Computed values

Within B2GP-PLYP-D3(BJ)//ωB97X-D3(BJ), the gas-phase dissociation Zr(NHMe)(OMe)3 → Zr(OMe)3 + NHMe (remark: not checked against measurements) is found to have a 0 K bond dissociation energy of 3.91 eV. A substitutional Bi impurity at the Al site in AlN (defects of charge +2 at 1×10²⁰ cm⁻³, no scattering by free electrons or holes, mean over crystal directions) was studied in HSE06 (partly with r2SCAN force constants) + T-matrix and Boltzmann transport (remark: the same calculation in r2SCAN missed its lab check on dopants that give free carriers; the defect's scattering is probably a little low; from a small supercell, whose images affect the defect strongly), where its phonon thermal conductivity at 200 K equals 129 W/mK, its phonon thermal conductivity at 400 K equals 88.1 W/mK and its phonon thermal conductivity at 600 K equals 66.4 W/mK. The band of the O-H stretch of OH bonded to two Al (the higher in wavenumber of 2 such; one mode per cell) at the reacting site before the step O-H* + SiH3(NSi2H6) → O-SiH3* + disilazane on OH-terminated α-Al2O3(0001) with 15.3 bridging OH nm⁻² (in-plane cell area of 1.4 nm²) was studied in DFT (PBEsol) (remark: such values missed their lab check in r2SCAN+rVV10), where its ν̃_harm equals 3757 cm-1. Within PBEsol on HSE06 geometries, a missing indium atom paired with magnesium incorporated on the indium sublattice (VIn–MgIn) in bixbyite indium oxide (charge -1, spin 1/2, on the In site with 6 O at a mean 2.18 Å and the In site with 6 O at a mean 2.19 Å, about C1 symmetry, nucleus: Mg with 5 O at 2.05 to 2.15 Å, part of the defect, 2.52 Å from the atom with the most spin) is found to have a ²⁵Mg NQCC of 7.30 MHz and a local spin population from Voronoi analysis of 0.000 electrons. Within r2SCAN+rVV10, cobalt cluster (n = 5) on a bare WC(0001) substrate with an tungsten-terminated surface (most stable cluster geometry obtained, surface reaction not included) (remark: this method missed its lab check; the reference is hcp Co, though this method puts fcc lower) is found to have a ΔE per atom relative to bulk metal of 0.29 eV. Within r2SCAN ΔSCF on r2SCAN+rVV10 geometries, an O atom (bonded to 2 H, and to Si of the surface) of intact adsorbed H2O on bare CoSi2(111), ending in a Si-Co-Si trilayer (coverage 0.91 per nm²) (remark: its lab check passed, but had no case like this) is found to have an O 1s binding energy (referenced to the Fermi level, calibrated to one measured line) of 534.11 eV. Within LAK on r2SCAN geometries, an O atom (bonded to 2 In and 1 Zn; 3.39 Å from the defect) at interstitial H (charge -1; as H on metal; nearest metals In at 1.8 Å, In at 1.9 Å, Zn at 2.8 Å, Zn at 3.0 Å and Zn at 3.3 Å) in low-density a-InGaZnO4 (ρ = 5.24 g/cm³) (remark: such values missed their lab check; a learned potential made the glass; usually not the lowest form at this charge; includes a lasting rearrangement of the glass) is found to have an electric quadrupole coupling constant C_Q of the O-17 nucleus of 4.44 MHz. Within optB88-vdW//rev-vdW-DF2, the dissociation of adsorbed Al(N(CH3)2)F2 into adsorbed AlF2 and adsorbed N(CH3)2 on Al/Co-terminated CoAl(110) (remark: the same calculation in rev-vdW-DF2 missed its lab check) is found to have a forward activation barrier from the adsorbed reactant of 0.73 eV and a transition-state energy referenced to the vapour-phase reactant of -1.58 eV. Phosphorus incorporated on the oxygen sublattice (PO) in α-quartz silica (P3221, No. 154) was studied in HSE06 hybrid DFT (remark: this charge state isn't settled), where its nearest-neighbour P–O distance, charge state +1 equals 1.84 Å, its displacement of P from the lattice site in charge state +1 equals 1.11 Å, its nearest-neighbour P–Si distance, charge state 0 equals 2.15 Å, its displacement of P from the lattice site in charge state 0 equals 0.75 Å, its nearest-neighbour P–Si distance, charge state -1 equals 2.08 Å and its displacement of P from the lattice site in charge state -1 equals 0.78 Å. Within scalar-relativistic r2SCAN, an isolated Si⁰–Pd⁰ atom pair (lowest electronic state identified) is found to have an energy difference ΔE between the second-lowest and lowest electronic configurations found at a separation of 0.35 Å of 0.10 eV, an energy difference ΔE between the second-lowest and lowest electronic configurations found at a separation of 0.4 Å of 0.32 eV, an energy difference ΔE between the second-lowest and lowest electronic configurations found at a separation of 0.45 Å of 0.21 eV, an energy difference ΔE between the second-lowest and lowest electronic configurations found at a separation of 0.5 Å of 0.29 eV, an energy difference ΔE between the second-lowest and lowest electronic configurations found at a separation of 0.6 Å of 0.99 eV and an energy difference ΔE between the second-lowest and lowest electronic configurations found at a separation of 0.7 Å of 0.08 eV. Within RPBE on rescaled r2SCAN geometries, a free-standing 0.94 nm diameter [10-10] nanowire of Ru (P63/mmc) (24 atoms per repeat) (remark: not checked against measurements) is found to have an excess energy with respect to bulk at 0 K of 1.064 eV per atom and an effective surface energy γ_eff at 0 K (excess energy per nominal area) of 2.90 J/m^2. The initial uptake of HfCl4 after the inhibitor (dimethylamino)trimethylsilane (100 Pa; a layer with a one-molecule gap in each cell wherever it stays) on bare W(110) versus amorphous SiO2 with 4.1 OH per nm² (precursor at 10 Pa) was studied in transition-state theory on rev-vdW-DF2//r2SCAN+rVV10 (no better than guessing on published processes) (remark: this method missed its lab check on sticking probabilities; first steps on ideal surfaces, not a film's selectivity; one patch of a glass that a learned potential made; the slab has a lower form; this approach missed its lab check on selectivity; uptake on SiO2 may be too high; uptake on W(110) may be too high), where its log10 of the uptake selectivity for W(110) over SiO2 (ratio of rates) at 150 °C equals 3.1 and its log10 of the uptake selectivity for W(110) over SiO2 (ratio of rates) at 250 °C equals 3.4.